AgCuOTe in P4/nmm, No. 129 was studied in HSE06, where its calculated band gap equals 0.00 eV.
Within HSE06, AmMoN3 in C2/c is found to have a calculated minimum direct band gap of 1.60 eV.
MnVP2O7 in C2, No. 5 was studied in r²SCAN+U, where its μ_0M_s equals 0.19 T.
Within r²SCAN+rVV10, RbLaSe2 in R-3m, No. 166 is found to have an electron effective mass in the ab plane of 0.63 m₀ and an effective electron mass in the c direction of 0.69 m₀.